zinc-blende gallium phosphide, ε = +2% along [110], all other strain components zero; PW91; m$_{h}$* (harmonic average over directions): 0.209 m_0 [measured: unstrained GaP (F-43m): hole mass 0.5 m_e (mean value)]
AlB$_{5}$P$_{6}$ (Cm); GFN1-xTB (tight binding); m$_{h}$* (harmonic average over directions): 0.343 m_0
calcium peroxide (CaO$_{2}$) (I4/mmm); r²SCAN (remark: doubtful); m$_{h}$* (harmonic average over directions): 1.916 m_0
cristobalite-like boron phosphate, +1.6% equibiaxial strain in (001); GGA-PBEsol (remark: doubtful); m$_{h}$* (harmonic average over directions): 2.703 m_0
NaLi7O4 (P-43m); PBE+D2 (remark: doubtful); m$_{h}$* (harmonic average over directions): 1.597 m_0
AlFe3O6 (R3); revPBE; m$_{h}$* (harmonic average over directions): 1.157 m_0; maximum local spin moment: 3.665 μ_B
MgZnCl4 (P-4m2), +1% uniaxial strain along [110]; r2SCAN+D3(BJ) (remark: doubtful); m$_{h}$* (harmonic average over directions): 1.749 m_0
ordered Ba$_{0.5}$Sr$_{0.5}$TiO$_{3}$ (Imm2); GGA-PBE (remark: doubtful); m$_{h}$* (harmonic average over directions): 1.241 m_0
Li2AgAl3O6 (C2/m); PW91 (remark: doubtful); m$_{h}$* (harmonic average over directions): 3.663 m_0
GaAlPSb (R3m); GGA-PBEsol; m$_{h}$* (harmonic average over directions): 0.147 m_0
zirconium tetrachloride (ZrCl$_{4}$) (P2/c), at p = 2 GPa; PBE+D3(BJ) (remark: doubtful); m$_{h}$* (harmonic average over directions): 1.395 m_0
Ba$_{3}$SnS$_{5}$ (I4/mcm), +3% biaxial strain in (001), no Poisson relaxation; GGA-PBEsol; m$_{h}$* (harmonic average over directions): 0.769 m_0; energy relative to the unstrained structure: 11.54 meV/atom; direction-averaged in-plane stress σ$_{ip}$ (positive for tension): 2.121 GPa